Calculated properties

formula  space group  method  remark  formation energy [eV per atom]
Mg2 S3 Se2 Te5 Zn8  Pm, monoclinic  DFT (r2SCAN)  -  -0.8
Al1 Cu2 S4 Tl1  I-4, tetragonal  r2SCAN+D3(BJ)  doubtful: it includes the strain energy of another functional's geometry  -0.7
Br6 Dy1 Li1 Rb2  P4/mmm, tetragonal  DFT-PBEsol  -  -1.9
Mo2 Nb1 W3  Imma, orthorhombic  DFT-PBEsol  -  -0.1
Co3 Fe3 Ni2 Pt2  P4mm, tetragonal  hybrid DFT (HSE06)  doubtful: it includes the strain energy of another functional's geometry  -0.3
Ag2 As4 La4 O1 S1  Cm, monoclinic  DFT (r2SCAN)  -  -1.6
Al3 Cu1 Hf3 Ni1 Pd1  P-6, hexagonal  PET-OMat-S (machine-learned potential)  -  -0.6
Co1 Fe7  I4/mmm, tetragonal  MACE-MPA-0 (machine-learned potential)  -  0.0